Computed values

Task: estimate the DFT-HSE06 result for MgZnPbSnS4 (space group P2/m, No. 10) (uniaxially strained by +2.4% along [010], zero transverse strain).
Answer: calculated band gap 0.6 eV

Task: estimate the MACE-MPA-0 (machine-learned potential) result for PbB2SnO6 (space group R-3).
Answer: volume 13 A^3/atom

Task: estimate the DFT-PBEsol result for BeCu2GeS4 (space group I-42m, No. 121) (lattice parameters set to BeCu2SiS4 values).
Answer: calculated band gap 0.5 eV

Task: estimate the DFT-r2SCAN result for Li3NbS3Te (space group R3m).
Answer: formation energy -1.2 eV/atom